First-principles data

silicon (100) (clean p(2×2) asymmetric-dimer starting surface, HCl uptake 0.8 nm⁻²), recoil ejection of SiCl from the surface, SiCl group with 3 Si–Si bonds to the solid and its Si at 1.94 Å below the outermost atom, launched as a whole with 9.184 eV along the outward normal, 1.18 nm² surface cell, T = 0 K, single trajectory
functional: r²SCAN molecular dynamics
strongest force attracting the SiCl species back towards the surface: 4.51 eV/Å
outward z-displacement of SiCl at the point of maximum force: 1.09 Å
emission angle θ with respect to the surface normal as the SiCl comes clear: 64 degrees
in-plane translational energy of SiCl on leaving the surface: 0.56 eV
rotation-vibration kinetic energy of the SiCl fragment as it breaks free of the surface: 0.29 eV
kinetic energy in the slab upon escape of the SiCl species: 0.95 eV